Calculated properties

gaseous GaBr, name: gallium monobromide by ωB97X-D3(BJ) => r(Ga-Br) 2.354 Å